First-principles data

HfSiP$_{2}$ [Pm] was studied in rVV10, where its ΔE$_{f}$ equals -0.64 eV/atom.
ordered Si$_{0.5}$Ge$_{0.5}$ [C2/c] was studied in r²SCAN, where its atomic volume equals 21.4 Å³/atom.
Within GGA-PBEsol, barium gold oxide (BaAuO$_{2}$) [P6$_{3}$/mmc] is found to have a calculated electronic band gap of 0.00 eV.
intermetallic MoPdNi$_{4}$ [F-43m] was studied in PET-OMat-S (machine-learned potential) (remark: without LO-TO splitting), where its highest-frequency Γ mode without LO–TO splitting equals 432 cm-1.
Within PBE0, CsLaSe2O8 [P-3m1] is found to have a calculated electronic band gap of 6.95 eV.
titanium tin selenide (TiSnSe$_{4}$) [C2/m] (+2.4% (100) biaxial strain, out-of-plane dimension fixed) was studied in rVV10, where its calculated electronic band gap equals 0.00 eV.
Within GGA-PBEsol, yttrium scandium indium nitride (Y$_{3}$Sc$_{2}$InN$_{6}$) [C2/m] is found to have a bulk modulus B$_{0}$ of 180 GPa.
Hf$_{2}$SnS$_{3}$Se$_{3}$ [P3m1] (+3% biaxial strain parallel to (0001)) was studied in r²SCAN+D3(BJ), where its energy difference ΔE with respect to the unstrained lattice equals 19.70 meV atom⁻¹ and its ⟨σ$_{∥}$⟩ (tension positive) equals 4.192 GPa.
Within GFN1-xTB (tight binding), SiGe$_{4}$C [P3m1] (under an applied pressure of 6 GPa) is found to have a DOS within ~0.2 eV of E$_{F}$ of 0.114 states/eV per atom.
intermetallic GaAl$_{5}$ [P-6m2] was studied in HSE12s, where its calculated electronic band gap equals 0.00 eV.
ordered CuIn$_{0.5}$Ga$_{0.5}$O$_{2}$ [P2/m] was studied in GGA-PBEsol (remark: without LO-TO splitting), where its highest-frequency Γ mode without LO–TO splitting equals 678 cm-1.
intermetallic Ba$_{2}$AuIn$_{3}$ [Cm] (under an applied pressure of 8 GPa) was studied in HSE06, where its DOS within ~0.2 eV of E$_{F}$ equals 0.582 states/eV per atom.